Relaxed structures from a DFT study of these cases:
- C on N's site with added H near the interface of Al2O3 on GaN(0001)
- C on N's site near the interface of Al2O3 on GaN(0001)

They can include metastable forms and reference structures, such as a clean host or a free molecule. Learned potentials proposed many of the starting structures, and made any amorphous part.

A periodic cell (Al52CGa75H5N74O79, charge +1, net moment 1 μB), relaxed in r2SCAN:
286
Lattice="11.4785 0 0 -0.4415 11.47 0 -0.3313 -0.3754 23.6772" pbc="T T T"
N 7.864 5.498 0.037
N 0.799 10.088 0.034
N 8.744 2.46 0.106
N 2.53 4.01 0.07
N 10.956 4.788 0.125
N 6.968 8.553 0.148
N 6.545 0.175 0.222
N 0.34 1.69 0.183
N 4.753 6.265 0.164
N 1.688 7.064 0.247
N 3.91 9.365 0.184
N 10.049 7.833 0.292
N 9.159 10.89 0.283
Ga 5.165 1.486 0.661
Ga 2.163 2.199 0.686
Ga 7.359 3.74 0.668
Ga 4.316 4.47 0.742
Ga 2.551 10.629 0.734
Ga 8.304 0.735 0.841
Ga 10.478 3.011 0.762
Ga 1.229 5.245 0.792
Ga 9.578 6.006 0.8
Ga 6.559 6.751 0.767
Ga 3.486 7.574 0.809
Ga 0.346 8.359 0.826
Ga 5.676 9.831 0.814
Ga 10.972 11.34 0.788
Ga 8.688 9.085 0.88
N 5.195 1.452 2.653
N 2.118 2.213 2.658
N 10.506 2.982 2.714
N 7.403 3.739 2.672
N 4.313 4.498 2.705
N 1.232 5.272 2.737
N 6.537 6.795 2.729
N 3.443 7.569 2.747
N 2.549 10.631 2.701
N 10.96 11.384 2.734
N 8.294 0.701 2.769
N 9.617 6.024 2.752
N 0.36 8.338 2.764
N 8.73 9.096 2.804
N 5.66 9.863 2.752
Ga 3.441 0.951 3.32
Ga 0.361 1.711 3.339
Ga 5.647 3.225 3.322
Ga 2.555 3.986 3.347
Ga 4.769 6.28 3.348
Ga 6.515 0.194 3.355
Ga 8.733 2.493 3.361
Ga 10.947 4.758 3.378
Ga 7.847 5.508 3.358
Ga 1.68 7.051 3.382
Ga 10.066 7.81 3.383
Ga 6.964 8.575 3.399
Ga 3.881 9.363 3.351
Ga 0.804 10.121 3.387
Ga 9.183 10.891 3.383
N 6.525 0.194 5.306
N 3.435 0.962 5.28
N 0.354 1.716 5.297
N 8.746 2.481 5.321
N 5.65 3.243 5.286
N 2.546 4 5.308
N 10.944 4.764 5.335
N 7.856 5.531 5.315
N 4.765 6.303 5.304
N 1.669 7.056 5.333
N 10.07 7.818 5.34
N 6.978 8.598 5.345
N 3.883 9.365 5.302
N 0.794 10.124 5.338
N 9.184 10.889 5.332
Ga 11.387 -0.057 5.949
Ga 5.198 1.465 5.93
Ga 7.412 3.75 5.943
Ga 4.318 4.516 5.918
Ga 6.532 6.809 5.947
Ga 3.438 7.581 5.939
Ga 5.646 9.883 5.948
Ga 2.573 10.651 5.926
Ga 8.294 0.693 5.951
Ga 2.109 2.219 5.956
Ga 10.513 2.979 5.969
Ga 1.228 5.273 5.977
Ga 9.617 6.037 5.968
Ga 0.353 8.333 5.973
Ga 8.755 9.102 5.972
N -0.088 -0.052 7.899
N 8.304 0.677 7.907
N 5.196 1.473 7.877
N 2.101 2.219 7.921
N 10.52 2.97 7.933
N 7.422 3.753 7.895
N 4.315 4.533 7.867
N 1.214 5.277 7.94
N 9.614 6.041 7.929
N 6.542 6.83 7.897
N 3.425 7.596 7.883
N 0.35 8.357 7.938
N 8.78 9.097 7.932
N 5.649 9.896 7.897
N 2.581 10.666 7.867
Ga 6.523 0.218 8.546
Ga 8.742 2.462 8.532
Ga 5.64 3.255 8.493
Ga 2.569 4.002 8.533
Ga 7.841 5.539 8.549
Ga 4.762 6.324 8.49
Ga 6.988 8.629 8.518
Ga 3.879 9.379 8.524
Ga 0.819 10.167 8.466
Ga 3.447 0.964 8.553
Ga 0.352 1.694 8.614
Ga 10.912 4.76 8.583
Ga 1.68 7.071 8.601
Ga 10.085 7.802 8.6
Ga 9.205 10.889 8.569
N 5.626 3.279 10.418
N 4.773 6.351 10.415
N 0.908 10.28 10.413
N 6.504 0.273 10.496
N 3.442 0.989 10.504
N 8.735 2.45 10.47
N 2.604 3.975 10.499
N 7.77 5.524 10.513
N 6.997 8.681 10.453
N 3.891 9.419 10.466
N 9.236 10.878 10.521
N 0.347 1.64 10.614
N 10.851 4.72 10.567
C 1.679 7.058 10.6
N 10.012 7.718 10.579
H 0.915 9.274 10.58
Ga 7.379 3.706 11.047
Ga 1.215 5.182 11.039
Ga 10.464 2.91 11.149
Ga 4.373 4.583 11.068
Ga 6.499 6.892 11.084
Ga 3.478 7.651 11.124
Ga 8.761 9.126 11.133
Ga 5.655 9.953 11.071
Ga 8.291 0.675 11.174
Ga 5.169 1.555 11.165
Ga 2.126 2.217 11.191
Ga 2.639 10.703 11.186
Ga 9.461 5.936 11.293
Ga -0.512 11.287 11.3
Ga 0.16 7.745 11.543
H 8.346 0.592 12.705
O 6.619 7.395 12.845
O 4.781 1.933 12.943
O 7.311 3.344 12.866
O 4.795 4.779 12.909
O 1.073 4.971 12.879
O 3.95 7.541 12.902
O 9.109 8.939 12.946
O 5.362 10.025 12.886
O 1.834 2.401 13.029
O -0.198 10.621 13.046
O 10.378 2.952 13.083
O 2.577 10.833 13.062
O 9.04 6.099 13.154
O 0.177 7.731 13.375
Al 8.167 7.656 13.701
Al 5.604 3.298 13.752
Al 0.497 3.51 13.805
Al 5.335 8.412 13.825
Al 8.71 2.88 13.894
Al 4.086 6.084 13.904
Al 4.171 10.911 13.949
Al 0.863 6.253 14.087
Al 10.571 9.191 14.139
Al 1.145 11.124 14.292
Al 2.872 2.367 14.496
O 8.645 1.307 14.752
O 2.505 6.14 14.757
O -0.31 5.12 14.868
Al 9.336 5.7 14.948
O 6.979 8.625 14.87
O 5.539 0.48 15.021
O 4.135 3.564 14.989
O 4.269 9.434 14.979
O 0.407 0.77 15.131
O 5.11 6.863 15.077
O 9.606 7.602 15.128
O 3.057 0.705 15.194
O 6.653 2.964 15.225
O 8.948 3.991 15.193
O 0.708 9.623 15.237
O 9.446 10.242 15.238
O 1.396 3.098 15.347
Al 10.142 0.504 15.375
Al 7.026 1.168 15.606
O 7.535 5.932 15.688
Al 7.961 9.64 15.968
Al 6.512 7.317 16.15
Al 7.448 4.204 16.303
Al 4.505 0.835 16.511
Al 2.48 6.494 16.493
Al 0.649 1.966 16.629
O 7.254 11.094 16.574
Al 4.336 3.944 16.72
Al -0.139 5.067 16.664
O 0.766 6.54 16.73
Al 4.089 9.168 16.669
O 10.342 1.465 16.828
O 2.615 8.214 16.838
Al 0.982 9.057 16.884
O 9.75 5.815 16.979
Al 9.601 7.597 17.046
O 7.961 8.275 17.11
O 6.151 1.445 17.221
O 3.808 2.353 17.282
O 5.912 4.507 17.369
O 3.219 5.195 17.417
O 5.333 8.057 17.362
O 10.769 8.877 17.436
O 0.052 3.561 17.517
O 3.985 10.755 17.472
O 8.507 3.811 17.781
Al 9.555 2.446 18.032
Al 7.142 0.368 18.095
O 1.517 1.366 18.1
O 1.553 9.832 18.465
Al 9.058 5.347 18.709
O 8.502 1.177 18.761
Al 3.312 2.312 18.979
O 9.688 7.213 19.013
Al 5.071 7.674 19.075
Al 10.275 9.303 19.117
Al 1.539 -0.038 19.195
Al 5.887 4.632 19.198
O 5.91 10.789 19.264
O -0.626 11.016 19.302
Al 0.317 3.464 19.391
O 2.143 3.662 19.367
O 10.713 4.957 19.444
Al 2.923 5.314 19.371
O 4.642 6.006 19.416
O 1.653 6.634 19.411
O 3.744 8.807 19.433
O 8.687 10.117 19.357
Al 4.097 10.648 19.373
O 10.57 2.192 19.497
O 3.396 0.595 19.604
Al 1.94 8.438 19.648
Al 9.87 0.495 19.685
O 4.813 3.261 19.671
O 7.529 5.203 19.705
Al -0.207 6.664 19.831
O 6.503 8.086 19.941
Al 7.119 9.678 19.867
O 0.111 8.496 20.084
O 1.583 -0.293 21.132
O 6.734 2.078 21.341
O 0.532 3.619 21.313
O 3.035 5.148 21.297
O 3.979 10.617 21.329
O 9.329 0.628 21.414
O 3.406 2.284 21.549
O 5.802 4.768 21.53
O 2.038 8.631 21.47
Al 5.243 2.934 21.554
O 8.963 3.855 21.576
Al 7.6 5.128 21.648
O 10.782 6.312 21.564
O 7.245 9.754 21.637
Al 3.164 0.454 21.672
O 8.023 6.915 21.726
O 4.832 7.638 21.741
O 10.028 9.259 21.743
Al 0.477 9.584 21.764
Al 8.349 2.13 21.894
Al 2.236 3.643 21.854
Al 10.606 4.514 21.922
Al 6.634 8.065 21.887
Al 4.476 5.894 21.979
Al 3.664 8.996 22.005
Al 9.628 7.524 22.144
Al 8.766 10.475 22.141
H -0.017 1.294 22.838
H 6.25 -0.23 22.878
H 1.354 6.717 22.903
N 3.096 0.513 23.646
N 5.265 2.867 23.645

A periodic cell (Al52CGa75H5N74O79, charge +1, net moment 1 μB), relaxed in r2SCAN:
286
Lattice="11.4785 0 0 -0.4415 11.47 0 -0.3313 -0.3754 23.6772" pbc="T T T"
N 7.864 5.493 0.034
N 0.795 10.088 0.035
N 8.741 2.456 0.105
N 2.526 4.002 0.069
N 10.953 4.783 0.113
N 6.542 0.169 0.231
N 0.337 1.686 0.179
N 4.749 6.263 0.167
N 1.688 7.06 0.247
N 6.964 8.553 0.152
N 3.907 9.365 0.193
N 10.045 7.83 0.287
N 9.156 10.887 0.28
Ga 5.162 1.482 0.657
Ga 2.157 2.193 0.686
Ga 7.357 3.734 0.664
Ga 4.312 4.462 0.734
Ga 2.546 10.626 0.737
Ga 8.305 0.732 0.839
Ga 10.477 3.007 0.755
Ga 1.224 5.237 0.782
Ga 9.579 6 0.791
Ga 6.561 6.745 0.756
Ga 3.485 7.572 0.812
Ga 0.342 8.354 0.815
Ga 5.672 9.825 0.823
Ga 10.966 11.338 0.785
Ga 8.689 9.083 0.874
N 5.189 1.441 2.651
N 2.113 2.198 2.66
N 10.507 2.965 2.71
N 7.401 3.723 2.668
N 4.311 4.478 2.697
N 1.23 5.253 2.726
N 9.617 6.01 2.743
N 6.542 6.778 2.716
N 2.547 10.618 2.715
N 10.957 11.374 2.731
N 8.298 0.69 2.768
N 3.444 7.56 2.76
N 0.356 8.327 2.752
N 8.735 9.089 2.798
N 5.655 9.851 2.771
Ga 6.518 0.195 3.339
Ga 3.437 0.943 3.319
Ga 0.357 1.694 3.349
Ga 5.646 3.211 3.32
Ga 2.552 3.97 3.341
Ga 7.85 5.49 3.348
Ga 4.779 6.254 3.321
Ga 8.734 2.482 3.358
Ga 10.944 4.741 3.369
Ga 1.665 7.032 3.357
Ga 10.064 7.795 3.374
Ga 6.975 8.552 3.375
Ga 3.876 9.355 3.362
Ga 0.79 10.107 3.377
Ga 9.185 10.881 3.387
N 6.536 0.199 5.292
N 3.43 0.946 5.287
N 0.355 1.683 5.314
N 8.749 2.465 5.319
N 5.652 3.213 5.287
N 2.548 3.974 5.303
N 10.941 4.735 5.324
N 7.858 5.505 5.305
N 4.786 6.257 5.274
N 1.652 7.022 5.305
N 10.074 7.794 5.328
N 7 8.563 5.321
N 0.776 10.096 5.327
N 9.192 10.872 5.342
N 3.882 9.35 5.368
Ga 3.43 7.486 5.845
Ga 5.193 1.444 5.939
Ga 7.414 3.729 5.943
Ga 4.321 4.48 5.915
Ga 6.543 6.779 5.935
Ga 5.721 9.882 5.863
Ga 2.511 10.662 5.906
Ga 11.393 -0.089 5.99
Ga 8.308 0.684 5.952
Ga 2.105 2.203 5.97
Ga 10.514 2.954 5.971
Ga 1.22 5.238 5.961
Ga 9.619 6.012 5.957
Ga 0.351 8.307 5.968
Ga 8.771 9.078 5.966
N 3.441 7.515 7.806
N 5.703 9.886 7.845
N 8.306 0.659 7.908
N 5.175 1.439 7.891
N 2.105 2.184 7.938
N 10.523 2.934 7.935
N 7.416 3.731 7.896
N 4.312 4.505 7.864
N 1.214 5.236 7.917
N 9.614 6.013 7.912
N 6.548 6.807 7.884
N 0.359 8.304 7.919
N 8.786 9.078 7.922
Ga 3.924 9.317 7.93
N 2.545 10.615 7.906
N -0.052 -0.113 7.955
Ga 6.524 0.212 8.544
Ga 8.741 2.446 8.537
Ga 5.635 3.232 8.497
Ga 2.563 3.978 8.537
Ga 4.782 6.286 8.485
Ga 7.006 8.595 8.51
Ga 3.431 0.927 8.596
Ga 0.354 1.66 8.633
Ga 10.908 4.734 8.568
Ga 7.85 5.518 8.553
Ga 1.688 7.029 8.557
Ga 10.086 7.773 8.589
Ga 0.798 10.054 8.625
Ga 9.207 10.87 8.576
H 3.476 9.592 9.773
N 5.614 3.267 10.421
N 4.78 6.345 10.409
N 6.986 8.674 10.441
N 6.486 0.264 10.486
N 8.72 2.445 10.475
N 2.578 3.997 10.505
N 10.832 4.712 10.544
N 7.802 5.535 10.516
C 1.721 7.03 10.53
N 9.217 10.883 10.525
N 3.38 0.938 10.557
N 0.339 1.631 10.635
N 10.071 7.745 10.551
N 0.808 10.011 10.602
N 3.834 9.447 10.711
Ga 1.15 5.217 11.018
Ga 7.377 3.721 11.051
Ga 4.361 4.575 11.07
Ga 6.514 6.875 11.083
Ga 3.476 7.594 11.148
Ga 8.772 9.112 11.107
Ga 5.681 9.959 11.084
Ga 8.277 0.675 11.178
Ga 5.143 1.535 11.168
Ga 2.104 2.24 11.229
Ga 10.449 2.912 11.152
Ga 9.521 6.005 11.286
Ga 0.309 8.239 11.34
Ga -0.532 11.279 11.324
Ga 2.462 10.697 11.351
H 8.299 0.59 12.709
O 1.052 5.018 12.849
O 6.619 7.392 12.839
O 4.811 1.933 12.935
O 7.303 3.379 12.872
O 4.761 4.782 12.909
O 3.936 7.515 12.92
O 9.089 8.976 12.93
O 5.382 9.998 12.896
O 1.82 2.461 13.068
O 10.364 2.993 13.084
O 9.047 6.131 13.143
O -0.228 10.721 13.106
O 0.212 7.87 13.224
O 2.563 10.873 13.191
Al 5.588 3.314 13.746
Al 8.171 7.679 13.687
Al 0.465 3.591 13.81
Al 5.336 8.37 13.832
Al 8.698 2.906 13.897
Al 4.036 6.062 13.938
Al 0.823 6.369 13.961
Al 4.212 10.87 13.956
Al 10.572 9.228 14.111
Al 1.12 11.19 14.376
Al 2.795 2.44 14.579
O 8.612 1.33 14.751
O -0.31 5.231 14.843
O 2.426 6.2 14.755
Al 9.332 5.73 14.936
O 6.974 8.616 14.868
O 5.485 0.496 15.032
O 4.098 3.62 15.001
O 4.287 9.412 14.988
O 5.099 6.839 15.081
O 9.631 7.632 15.114
O 0.365 0.824 15.177
O 6.63 2.99 15.229
O 8.963 4.011 15.197
O 9.425 10.26 15.233
O 2.97 0.803 15.299
O 0.692 9.664 15.265
Al 10.101 0.522 15.39
O 1.317 3.179 15.38
Al 6.988 1.185 15.605
O 7.534 5.944 15.666
Al 7.947 9.647 15.966
Al 6.505 7.315 16.151
Al 7.447 4.226 16.301
Al 4.456 0.863 16.525
Al 2.419 6.51 16.505
Al -0.156 5.074 16.646
O 7.224 11.101 16.565
Al 0.593 1.989 16.657
Al 4.332 3.984 16.736
Al 4.072 9.168 16.678
O 2.584 8.234 16.84
O 10.287 1.462 16.859
O 0.738 6.525 16.877
Al 0.968 9.104 16.91
O 9.729 5.829 16.975
Al 9.612 7.613 17.039
O 7.961 8.275 17.103
O 6.122 1.456 17.22
O 3.796 2.399 17.305
O 5.911 4.542 17.375
O 3.214 5.233 17.42
O 5.324 8.059 17.362
O 10.756 8.907 17.448
O -0.014 3.569 17.529
O 3.961 10.764 17.467
O 8.483 3.831 17.786
Al 7.118 0.378 18.09
O 1.475 1.399 18.128
Al 9.521 2.464 18.055
O 1.549 9.861 18.486
Al 9.053 5.367 18.71
O 8.465 1.19 18.78
Al 3.311 2.34 19.003
O 9.689 7.227 19.017
Al 5.063 7.681 19.075
Al 10.257 9.307 19.131
Al 1.516 -0.013 19.212
Al 5.887 4.648 19.206
O 5.887 10.796 19.258
O -0.644 11.023 19.321
Al 0.301 3.463 19.393
O 2.131 3.685 19.365
Al 2.913 5.333 19.378
O 4.637 6.015 19.432
O 3.736 8.815 19.429
O 8.667 10.127 19.359
Al 4.075 10.657 19.366
O 10.539 2.202 19.515
O 10.695 4.961 19.471
O 1.659 6.65 19.455
O 3.383 0.612 19.602
Al 9.846 0.501 19.684
O 4.815 3.275 19.681
O 7.526 5.219 19.713
Al 1.934 8.452 19.659
Al -0.203 6.671 19.827
O 6.493 8.096 19.943
Al 7.098 9.693 19.87
O 0.107 8.509 20.089
O 1.572 -0.276 21.142
O 6.728 2.079 21.345
O 0.528 3.612 21.314
O 3.031 5.148 21.307
O 3.969 10.625 21.328
O 9.318 0.629 21.418
O 3.401 2.288 21.545
O 5.8 4.774 21.537
O 2.034 8.65 21.48
Al 5.242 2.94 21.556
O 8.953 3.858 21.577
Al 7.597 5.133 21.65
O 10.786 6.322 21.567
O 7.228 9.763 21.641
Al 3.157 0.46 21.674
O 8.016 6.922 21.73
O 4.824 7.646 21.748
O 10.017 9.263 21.74
Al 0.468 9.594 21.763
Al 8.345 2.132 21.892
Al 2.229 3.645 21.854
Al 10.601 4.519 21.903
Al 6.627 8.07 21.887
Al 4.471 5.899 21.978
Al 3.66 9.006 22.012
Al 9.624 7.527 22.139
Al 8.756 10.477 22.138
H -0.017 1.289 22.835
H 6.248 -0.242 22.887
H 1.361 6.713 22.904
N 3.092 0.509 23.65
N 5.262 2.862 23.643

A periodic cell (Al52CGa75H5N74O79, charge +2), relaxed in r2SCAN:
286
Lattice="11.4785 0 0 -0.4415 11.47 0 -0.3313 -0.3754 23.6772" pbc="T T T"
N 7.857 5.497 0.04
N 0.795 10.086 0.032
N 8.739 2.459 0.107
N 2.527 4.012 0.063
N 10.949 4.788 0.11
N 6.962 8.552 0.149
N 6.54 0.174 0.221
N 0.335 1.69 0.18
N 4.746 6.264 0.162
N 1.682 7.065 0.247
N 3.903 9.364 0.18
N 10.04 7.834 0.301
N 9.152 10.889 0.285
Ga 5.159 1.485 0.655
Ga 2.158 2.201 0.677
Ga 7.354 3.739 0.665
Ga 4.309 4.47 0.737
Ga 2.544 10.629 0.728
Ga 8.3 0.736 0.839
Ga 10.475 3.015 0.752
Ga 1.22 5.245 0.781
Ga 9.575 6.004 0.794
Ga 6.552 6.751 0.763
Ga 3.48 7.573 0.805
Ga 0.341 8.359 0.824
Ga 5.668 9.83 0.808
Ga 10.967 11.339 0.782
Ga 8.681 9.085 0.881
N 5.194 1.45 2.652
N 2.117 2.213 2.654
N 10.507 2.983 2.709
N 7.402 3.738 2.672
N 4.311 4.498 2.704
N 1.231 5.272 2.731
N 9.617 6.022 2.75
N 6.536 6.793 2.729
N 3.442 7.567 2.746
N 5.659 9.861 2.75
N 2.548 10.63 2.699
N 10.96 11.383 2.732
N 8.294 0.7 2.77
N 0.359 8.338 2.765
N 8.729 9.096 2.807
Ga 3.44 0.949 3.317
Ga 0.362 1.71 3.336
Ga 5.647 3.223 3.319
Ga 2.554 3.984 3.344
Ga 4.77 6.278 3.347
Ga 6.515 0.192 3.352
Ga 8.736 2.492 3.358
Ga 10.948 4.756 3.377
Ga 7.849 5.506 3.356
Ga 1.68 7.048 3.381
Ga 10.067 7.807 3.383
Ga 6.965 8.574 3.398
Ga 3.881 9.361 3.35
Ga 0.805 10.119 3.387
Ga 9.185 10.889 3.382
N 6.528 0.194 5.304
N 3.435 0.963 5.277
N 0.356 1.718 5.296
N 8.75 2.482 5.317
N 5.651 3.243 5.283
N 2.546 4.002 5.305
N 10.947 4.765 5.335
N 7.86 5.532 5.314
N 4.766 6.304 5.304
N 1.67 7.056 5.333
N 10.073 7.817 5.34
N 6.982 8.598 5.344
N 3.885 9.365 5.302
N 0.796 10.123 5.337
N 9.189 10.888 5.332
Ga 8.297 0.694 5.949
Ga 5.197 1.466 5.928
Ga 7.414 3.752 5.941
Ga 4.316 4.518 5.92
Ga 6.534 6.81 5.949
Ga 3.437 7.583 5.945
Ga 5.647 9.883 5.948
Ga 2.573 10.653 5.929
Ga 11.39 -0.054 5.953
Ga 2.11 2.223 5.959
Ga 10.515 2.982 5.973
Ga 1.229 5.276 5.984
Ga 9.62 6.039 5.976
Ga 0.354 8.335 5.979
Ga 8.759 9.102 5.976
N -0.078 -0.051 7.9
N 8.314 0.675 7.901
N 5.202 1.47 7.871
N 2.108 2.224 7.922
N 10.529 2.972 7.934
N 7.429 3.752 7.888
N 4.318 4.532 7.867
N 1.221 5.28 7.944
N 9.625 6.041 7.936
N 6.551 6.828 7.895
N 3.428 7.596 7.887
N 0.358 8.357 7.941
N 8.794 9.094 7.935
N 5.658 9.892 7.894
N 2.587 10.666 7.867
Ga 6.534 0.215 8.541
Ga 8.75 2.46 8.531
Ga 5.649 3.253 8.487
Ga 2.573 4.005 8.549
Ga 4.771 6.323 8.493
Ga 7.001 8.626 8.522
Ga 3.887 9.378 8.529
Ga 0.828 10.165 8.477
Ga 3.452 0.965 8.557
Ga 0.362 1.694 8.621
Ga 10.925 4.758 8.601
Ga 7.85 5.535 8.555
Ga 1.683 7.071 8.623
Ga 10.1 7.799 8.621
Ga 9.217 10.888 8.573
N 5.637 3.274 10.405
N 4.79 6.348 10.414
N 0.913 10.28 10.419
N 6.518 0.268 10.481
N 3.445 0.991 10.503
N 8.741 2.448 10.462
N 2.612 3.981 10.514
N 7.78 5.52 10.512
N 7.017 8.68 10.452
N 3.904 9.424 10.466
N 9.25 10.879 10.521
N 0.359 1.646 10.614
N 10.868 4.718 10.578
C 1.69 7.06 10.616
N 10.042 7.714 10.601
H 0.872 9.279 10.601
Ga 7.385 3.704 11.052
Ga 4.388 4.579 11.065
Ga 1.228 5.188 11.096
Ga 6.515 6.894 11.094
Ga 3.487 7.655 11.128
Ga 8.783 9.128 11.143
Ga 5.671 9.952 11.069
Ga 8.298 0.676 11.173
Ga 5.182 1.547 11.151
Ga 2.133 2.222 11.213
Ga 10.466 2.908 11.151
Ga 2.642 10.704 11.194
Ga -0.06 -0.17 11.305
Ga 9.471 5.932 11.303
Ga 0.183 7.715 11.613
H 8.356 0.583 12.702
O 6.659 7.412 12.847
O 4.819 1.896 12.923
O 7.311 3.325 12.862
O 4.841 4.763 12.894
O 1.057 5.024 12.926
O 4.019 7.555 12.88
O 5.399 10.037 12.884
O 1.818 2.427 13.044
O 9.144 8.958 12.954
O 10.359 2.933 13.072
O 9.03 6.096 13.149
O -0.18 10.653 13.052
O 2.594 10.852 13.068
O 0.195 7.74 13.438
Al 5.601 3.268 13.748
Al 8.204 7.673 13.71
Al 0.452 3.551 13.806
Al 5.374 8.425 13.828
Al 8.7 2.859 13.892
Al 4.158 6.09 13.867
Al 4.197 10.909 13.929
Al 10.606 9.225 14.143
Al 0.864 6.268 14.257
Al 1.157 11.175 14.303
Al 2.816 2.406 14.537
O 2.604 6.117 14.695
O 8.627 1.29 14.752
O -0.39 5.026 14.814
Al 9.309 5.669 14.934
O 7.002 8.636 14.876
O 5.513 0.479 15.033
O 4.125 3.553 14.98
O 4.28 9.432 14.969
O 0.392 0.803 15.141
O 5.152 6.869 15.067
O 9.589 7.574 15.129
O 3.016 0.744 15.214
O 6.626 2.951 15.232
O 8.901 3.97 15.197
O 0.726 9.678 15.244
O 9.468 10.245 15.264
Al 10.133 0.518 15.385
O 1.356 3.144 15.367
Al 7.007 1.162 15.613
O 7.553 5.928 15.745
Al 7.972 9.652 15.98
Al 6.531 7.327 16.16
Al 7.424 4.19 16.313
O 0.798 6.506 16.335
Al 2.545 6.503 16.414
Al 4.479 0.843 16.511
Al 0.63 1.984 16.647
Al -0.118 5.023 16.591
O 7.243 11.096 16.579
Al 4.32 3.944 16.71
Al 4.09 9.172 16.661
O 10.321 1.498 16.832
O 2.606 8.211 16.84
Al 1.005 9.115 16.878
O 9.819 5.805 17.009
Al 9.603 7.578 17.025
O 7.976 8.286 17.121
O 6.13 1.441 17.229
O 3.787 2.363 17.287
O 5.889 4.5 17.369
O 3.194 5.202 17.399
O 5.332 8.059 17.358
O 10.815 8.814 17.436
O 0.075 3.589 17.546
O 3.965 10.755 17.467
O 8.495 3.817 17.788
Al 7.118 0.361 18.1
O 1.499 1.377 18.116
Al 9.515 2.438 18.054
O 1.558 9.85 18.469
Al 9.057 5.342 18.717
O 8.479 1.164 18.775
Al 3.309 2.318 18.988
O 9.676 7.212 19.027
Al 5.063 7.671 19.07
Al 10.267 9.284 19.102
Al 1.524 -0.029 19.203
Al 5.874 4.631 19.194
Al 2.898 5.325 19.349
O 1.603 6.635 19.334
O 5.893 10.772 19.261
O -0.637 11.003 19.278
Al 0.306 3.455 19.403
O 2.14 3.667 19.383
O 4.622 6.003 19.406
O 3.73 8.797 19.429
O 8.681 10.105 19.356
Al 4.078 10.641 19.367
O 10.553 2.184 19.498
O 10.681 4.941 19.516
O 3.387 0.599 19.609
Al 1.924 8.437 19.635
Al 9.86 0.479 19.683
O 4.813 3.255 19.675
O 7.515 5.203 19.706
Al -0.233 6.666 19.849
O 6.494 8.076 19.94
Al 7.111 9.668 19.862
O 0.102 8.501 20.088
O 1.569 -0.295 21.131
O 0.524 3.598 21.32
O 3.005 5.175 21.288
O 3.964 10.611 21.325
O 9.324 0.621 21.415
O 6.723 2.065 21.351
Al 5.237 2.93 21.547
O 5.787 4.766 21.533
O 2.029 8.615 21.462
O 3.403 2.287 21.552
O 8.944 3.851 21.58
Al 7.587 5.126 21.64
O 10.789 6.328 21.586
O 7.235 9.749 21.634
Al 3.156 0.454 21.662
O 8.016 6.911 21.732
O 4.825 7.636 21.742
Al 2.23 3.65 21.838
O 10.02 9.257 21.753
Al 0.467 9.577 21.756
Al 8.343 2.125 21.89
Al 10.595 4.516 21.89
Al 6.626 8.06 21.881
Al 4.461 5.895 21.971
Al 3.653 8.991 21.996
Al 8.756 10.47 22.14
Al 9.617 7.526 22.151
H -0.02 1.295 22.835
H 6.247 -0.228 22.876
H 1.348 6.72 22.904
N 3.091 0.512 23.643
N 5.261 2.865 23.648
